Calculated properties

r²SCAN gives TiFe3C in Pm-3m a Ti 3d projected DOS at the Fermi level (states/eV per Ti atom) of 0.37, a Fe 3d projected DOS at the Fermi level (states/eV per Fe atom) of 0.58 and a C 2p projected DOS at the Fermi level (states/eV per C atom) of 0.030.